r2SCAN+D3(BJ) run on Sb4Se2STe3 [P1] (remark: doubtful: it includes the strain energy of another functional's geometry) finished: E_mix (ref. Sb4S3Te3 and Sb4Se3Te3, both P1) = 1.229 meV per atom